DFT results

Formula, Space group, Case, Method, Result
Sc4Zr5, #139, -, mBEEF, electronic DOS in a window of about ±0.2 eV centered on the Fermi energy 1.298 states/eV per atom
Pd20ZnCd3, I4/mmm, -, MACE-MPA-0 (machine-learned potential), transverse acoustic velocity vT in polycrystalline form 2.015 km/s; Debye temperature from elastic wave velocities 268.5 K
GaAl7N8, #38, "neutral vacancy on the N sublattice (site 1 of 6), supercell of 48 atoms", DFT (r2SCAN), average outward breathing displacement of the defect's nearest neighbours -0.018 angstrom; largest host-atom relaxation distance 0.189 angstrom
LaAg8Cu4, C2/m, "Au substituting for Ag (14-fold site), 1 in 16", rMS-RPBEl, electronic DOS in a window of about ±0.4 eV centered on the Fermi energy 0.350 states/eV per atom